Computed values

According to PET-OMat-S (machine-learned potential), the neutral S self-interstitial (S(i)) in ordered PbS0.5Se0.5 (No. 166) (28-atom cell, from the pure elements) has a defect formation enthalpy ΔH_f of 1.18 eV.
According to DFT-PBE, the neutral Li interstitial (Li(i)) in ordered Si0.5Sn0.25Ge0.25 (No. 115) (32-atom cell, from the pure elements) has a defect formation enthalpy ΔH_f of 0.09 eV.